Calculated properties

We ran DD-PBE0 on HSE06 geometries on Ca_Ga-Cd_Ga in GaN (charge -1, spin 1/2, about Cs symmetry, nucleus: Ga with 4 N at 1.90 to 1.94 Å, 1.9 Å from the atom with the most spin, mean of 2 alike) and found that its ⁶⁹Ga quadrupolar coupling constant CQ is 11.0 MHz and its integrated spin magnetization in the atom's Voronoi volume is -0.005 electrons.
We ran r2SCAN+rVV10 on monolayer AgAlP2S6 in the CuInP2S6 structure (relaxed from a polar start, dipole pointing up) (remark: it has no polar well) and found that its unit-cell parameter is 6.017 Å.
We ran DFT (r2SCAN) on Pd on Te's site in alpha-TeO2 (P41212) (remark: the spin is unsure; this charge state isn't settled) and found that its m_loc(Pd), q = +3, PAW-sphere projection is 0.55 μ_B, its m_loc(Pd), q = +1, PAW-sphere projection is 0.38 μ_B, its m_loc(Pd), q = -1, PAW-sphere projection is 0.44 μ_B and its m_loc(Pd), q = -3, PAW-sphere projection is 0.72 μ_B.
When a shorted capacitor of polar (Pca21) HfO2 (001) between Ti-ended TiN(111) electrodes (8 cation planes thick, rock-salt TiN strained to fit the film, abrupt single-domain model, polarization counted from cubic fluorite, with 1/2 O removed for each outermost cation at its top interface) is calculated with spin-polarized r2SCAN+rVV10 on geometries relaxed without spin (remark: not checked against measurements), the ΔE (Pup state minus P_down state) is -0.03 J/m².
When atomic phosphorus overlayer on the rhodium (100) surface (1.16 nm² cell) is calculated with r2SCAN+rVV10//rev-vdW-DF2, the adlayer formation energy per adsorbate at 0.9/nm², with gaseous PH3 and H2 as reference states is -3.22 eV, the adlayer formation energy per adsorbate at 2.6/nm², with gaseous PH3 and H2 as reference states is -3.22 eV, the adlayer formation energy per adsorbate at 5.2/nm², with gaseous PH3 and H2 as reference states is -3.12 eV, the adlayer formation energy per adsorbate at 6.0/nm², with gaseous PH3 and H2 as reference states is -3.09 eV, the adlayer formation energy per adsorbate at 7.7/nm², with gaseous PH3 and H2 as reference states is -2.77 eV and the adlayer formation energy per adsorbate at 8.6/nm², with gaseous PH3 and H2 as reference states is -2.54 eV.
We ran ωB97M-V/SMD//B3LYP-D4 with 12 explicit outer waters and a learned potential's vibrations on the aqueous conversion of [Mn(C4H3O6)(H2O)3]⁻ (octahedral, sextet, ligand bound by 1 alcohol O and 2 carboxyl O, protonated at alcohol O) to [Mn(C4H4O6)(OH)(H2O)3]⁻ (octahedral, sextet, ligand bound by 2 carboxyl O, protonated at alcohol O ×2) (balanced by liquid water; ligand, in any protonation state: L-tartrate) (remark: not checked against measurements; unsure by about 10 kJ/mol) and found that its standard Gibbs energy change at 25 °C is 17.0 kJ/mol.
We ran ωB97M-V/SMD//B3LYP-D4 on the oxidation of the Si–C bond of the SiC or SiCO cluster model Si(OH)2F–CH2SiH3 by CH₃C(O)OOH (aq) (3 further explicit waters, etchant at 1 mol/L, an alternative to the lowest path found, multistep oxidation) (remark: this method missed its lab check; probably too high, as this functional overestimates saddles with a long O-O bond) and found that its effective activation Gibbs energy at 25 °C (maximum rise above the lowest preceding minimum, reactants included) is 155.7 kJ/mol.
When an ordered monolayer of the amine C10H6F17N (R-NH2 → RNH2*, R = 1H,1H,2H,2H-perfluorodecyl) on adsorbate-free MgO(100) (3.79 molecules per nm², 2 per cell) is calculated with rev-vdW-DF2 (remark: not checked against measurements), the ΔE_rxn per molecule (vs uncoated surface + gas, negative if favourable) is -1.28 eV and the energy change per unit area on reaction of the gas with the uncoated surface (negative if energy is released) is -4.8 eV/nm².
We ran HSE06 ΔSCF on r2SCAN+rVV10 geometries on a C atom (in C4H10O2Sb; bonded to 3 H and C; one of 2 alike) of the adsorbed product of the step O-H* + Sb(OEt)3 → O-Sb(OEt)2* + EtOH on hydroxyl-covered (0001) face of alpha-Al2O3 bearing 15.3 bridged OH groups per square nanometre (coverage 0.73 per nm²) (remark: its lab check passed, but had no case like this; the product may have lower forms; less sure, as electrons probably drifted into a level that the hole pulls down) and found that its C 1s BE (vs. E_vac of the adsorbate-free surface, one-point calibration to experiment) is 289.27 eV.
We ran rev-vdW-DF2 on C2H2 adsorbed on the Al/Cu-terminated (001) surface of η2-CuAl, indexed with b < c < a (remark: this method missed its lab check on binding energies) and found that its harmonic ΔG_ads at 200 °C, 10 Pa is -0.84 eV, its harmonic ΔG_ads at 300 °C, 10 Pa is -0.59 eV and its harmonic ΔG_ads at 400 °C, 10 Pa is -0.34 eV.
When Mg_Hf-V_O in ordered Hf0.5Zr0.5O2 (No. 7) (polar orthorhombic phase, Hf and Zr in alternate (001) planes, charge +1, spin 1/2, on the O site with 2 Hf and 1 Zr at a mean 2.11 Å, about C1 symmetry, nucleus: O with 1 Hf at 2.09 Å and 2 Zr at 2.09 to 2.15 Å, 2.62 Å from the atom with the most spin) is calculated with hybrid DFT (HSE06) (remark: this charge is never the stable one), the ¹⁷O hyperfine coupling (Axx + Ayy + Azz)/3 is -5.77 MHz, the ¹⁷O dipolar hyperfine coupling T (A∥ = a_iso + 2T) is -5.30 MHz, the nuclear quadrupole coupling constant of ¹⁷O is 1.06 MHz, the ηQ is 0.50, the integrated spin magnetization in the atom's Voronoi volume is 0.028 electrons and the integrated s spin density inside the atomic PAW sphere is 0.001 electrons.
We ran DFT (r2SCAN) on an In atom (bonded to 6 O; 3.57 Å from the defect) at an O vacancy holding two H (charge 0; as two H on metals; the missing O was bonded to 2 In and 2 Ga; nearest metals Ga at 1.8 Å, In at 2.3 Å, Ga at 2.5 Å, In at 2.6 Å and Ga at 3.5 Å) in amorphous ternary oxide containing indium and gallium in a mole ratio of 3 to 1 (remark: not checked against measurements; a learned potential made the glass; with the core hole its sign may differ) and found that its In 1s XPS binding energy shift (initial-state approximation) referenced to the mean of all In sites in the defect-free film is 0.31 eV and its initial-state indium 1s core-electron binding energy minus that of the same atom without the defect is 0.01 eV.